DFT results

With r2SCAN+rVV10, we obtain for Tl3LaSb2Se6 (space group C2/m) a thallium 6s occupation number per atom of 1.9, a barycentre of the filled part of the Tl 6s band referenced to the valence band edge E_v of -4.62 eV, a thallium 6p occupation number per atom of 1.0, a lanthanum 5d occupation number per atom of 1.8, a lanthanum 4f occupation number per atom of 0.2 and a barycentre of the filled part of the La 4f band referenced to the valence band edge E_v of -1.41 eV.

With r2SCAN+rVV10, we obtain for Ag2CdBr2Cl2 (space group Pmn21) a chlorine 3p occupation number per atom of 5.6 and a barycentre of the filled part of the Cl 3p band referenced to the valence band edge E_v of -2.85 eV.

Calculations on hafnium selenite (space group R3) with r2SCAN+rVV10 yield a hafnium 5d occupation number per atom of 1.7, a barycentre of the filled part of the Hf 5d band referenced to the valence band edge E_v of -3.92 eV, a selenium 4p occupation number per atom of 2.1, a barycentre of the filled part of the Se 4p band referenced to the valence band edge E_v of -5.07 eV, an oxygen 2p occupation number per atom of 4.9 and a barycentre of the filled part of the O 2p band referenced to the valence band edge E_v of -2.87 eV.

Calculations on Cs5P5Se12 (space group P-4) with r2SCAN+rVV10 yield a cesium 5p occupation number per atom of 6.0, a barycentre of the filled part of the Cs 5p band referenced to the valence band edge E_v of -8.09 eV, a phosphorus 3p occupation number per atom of 3.0, a selenium 4p occupation number per atom of 4.6 and a barycentre of the filled part of the Se 4p band referenced to the valence band edge E_v of -2.18 eV.

Calculations on RbSb2Se4 (space group P-1) with r2SCAN+rVV10 yield a rubidium 4p occupation number per atom of 6.0, a barycentre of the filled part of the Rb 4p band referenced to the valence band edge E_v of -11.00 eV, an antimony 5s occupation number per atom of 1.8, a barycentre of the filled part of the Sb 5s band referenced to the valence band edge E_v of -8.62 eV, an antimony 5p occupation number per atom of 2.6 and a selenium 4p occupation number per atom of 4.5.

Calculations on Zn4Ga4Sn (space group C2/m) with r2SCAN meta-GGA yield a zinc 3d occupation number per atom of 10, an occupied Zn 3d band center relative to the Fermi level of -7.75 eV, a gallium 4s occupation number per atom of 1.3, an occupied Ga 4s band center relative to the Fermi level of -6.19 eV, a gallium 4p occupation number per atom of 2.4 and an occupied Ga 4p band center relative to the Fermi level of -3.93 eV.

Calculations on ordered Mn3Fe3Ge0.5Si1.5 (space group R-3m) with r2SCAN meta-GGA yield a manganese 3d occupation number per atom of 5.8, an occupied Mn 3d band center relative to the Fermi level of -2.80 eV, an iron 3d occupation number per atom of 7.1, an occupied Fe 3d band center relative to the Fermi level of -1.89 eV, a germanium 4s occupation number per atom of 1.4 and an occupied Ge 4s band center relative to the Fermi level of -10.17 eV.

With r2SCAN+rVV10, we obtain for La8Sn3Bi3 (space group C2) a tin 5p occupation number per atom of 3.0, an occupied Sn 5p band center relative to the Fermi level of -1.62 eV, a bismuth 6s occupation number per atom of 1.6, an occupied Bi 6s band center relative to the Fermi level of -10.93 eV, a bismuth 6p occupation number per atom of 3.6 and an occupied Bi 6p band center relative to the Fermi level of -2.52 eV.

With r2SCAN+rVV10, we obtain for C5H5Br2N3 (space group Pbcn) a carbon 2p occupation number per atom of 2.5, a barycentre of the filled part of the C 2p band referenced to the valence band edge E_v of -6.03 eV, a hydrogen 1s occupation number per atom of 0.5, a barycentre of the filled part of the H 1s band referenced to the valence band edge E_v of -7.68 eV, a nitrogen 2p occupation number per atom of 3.9 and a barycentre of the filled part of the N 2p band referenced to the valence band edge E_v of -5.43 eV.

Calculations on ScTaGe (space group I4/mmm) with r2SCAN meta-GGA yield a germanium 4p occupation number per atom of 3.3 and an occupied Ge 4p band center relative to the Fermi level of -2.82 eV.

Calculations on 39H-SiC (space group P3m1) with r2SCAN meta-GGA yield a silicon 3p occupation number per atom of 2.0, a carbon 2p occupation number per atom of 3.8 and a barycentre of the filled part of the C 2p band referenced to the valence band edge E_v of -3.72 eV.

With r2SCAN meta-GGA, we obtain for Rb6CdF8 (space group Fm-3m) a rubidium 4p occupation number per atom of 6.0, a barycentre of the filled part of the Rb 4p band referenced to the valence band edge E_v of -7.66 eV, a cadmium 4d occupation number per atom of 10, a barycentre of the filled part of the Cd 4d band referenced to the valence band edge E_v of -4.61 eV, a fluorine 2p occupation number per atom of 5.8 and a barycentre of the filled part of the F 2p band referenced to the valence band edge E_v of -0.86 eV.